First-principles data

Task: estimate the DFT-HSE06 result for Pd<sub>Pt</sub> (6-fold site) in La<sub>3</sub>Pt<sub>4</sub>Ga<sub>4</sub> in C2/m (1 in 12).
Answer: density of states within about 0.4 eV of the Fermi level 0.397 states/eV per atom

Q: What does DFT-r2SCAN give for Ni<sub>Sn</sub> in Cu<sub>3</sub>Sn in P6<sub>3</sub>/mmc (1 in 6)?
A: The density of states within about 0.4 eV of the Fermi level is 0.330 states/eV per atom.

Q: What does HSEsol give for Ti<sub>2</sub>NbSn in P4<sub>2</sub>/mmc?
A: The density of states within about 0.4 eV of the Fermi level is 0.960 states/eV per atom.

Q: What does DFT-HSE06 give for a neutral Al vacancy (site 1 of 3) in Ca2PdZn3Al4 in P-4m2 (30-atom cell)?
A: The density of states within about 0.4 eV of the Fermi level is 0.415 states/eV per atom.

Q: What does DFT-HSE06 give for Hf4Zr2C3N3 in Pmm2?
A: The density of states within about 0.4 eV of the Fermi level is 0.208 states/eV per atom.

Q: What does optB88-vdW give for RuRh<sub>2</sub>Al<sub>3</sub> in P4/mmm?
A: The density of states within about 0.4 eV of the Fermi level is 0.300 states/eV per atom.

Task: estimate the DFT-r2SCAN result for ErAuCu<sub>4</sub> in F-43m.
Answer: density of states within about 0.4 eV of the Fermi level 1.130 states/eV per atom, spin polarisation near the Fermi level -56.57 % and largest spin moment on one atom 2.786 μB

Task: estimate the DFT-r2SCAN result for Sc substituting for Ta (site 1 of 4) in Ta5Nb2MoC8 in C2/m (1 in 10).
Answer: density of states within about 0.4 eV of the Fermi level 0.314 states/eV per atom

Task: estimate the optB88-vdW result for HfZr<sub>2</sub>N in C2/m.
Answer: density of states within about 0.4 eV of the Fermi level 0.621 states/eV per atom

Q: What does DFT-r2SCAN give for As<sub>P</sub> in SrMgPd<sub>5</sub>P<sub>2</sub> in P4/mmm (1 in 8)?
A: The density of states within about 0.4 eV of the Fermi level is 0.323 states/eV per atom.

Q: What does DFT-PBEsol give for Ag<sub>Pd</sub> in PdAl<sub>2</sub> in Pnma (1 in 8)?
A: The density of states within about 0.4 eV of the Fermi level is 0.251 states/eV per atom.

Task: estimate the DFT-PBEsol result for Sb<sub>As</sub> (site 1 of 3) in CuGe<sub>3</sub>As<sub>4</sub> in Pmn2<sub>1</sub> (1 in 16).
Answer: density of states within about 0.4 eV of the Fermi level 0.333 states/eV per atom